Simulation summary

PBEsol+SOC gives Ti-site Mg (Mg_Ti) in TiCu₂ (space group Fd3̄m) (substitution level 1/8) an electronic DOS in a window of about ±0.4 eV centered on the Fermi energy of 1.016 states/eV per atom, a net spin magnetic moment per cell of 10.89 μ_B, a maximum local spin moment of 1.112 μ_B and a maximum magnitude of the site-projected orbital moment of 0.013 μ_B.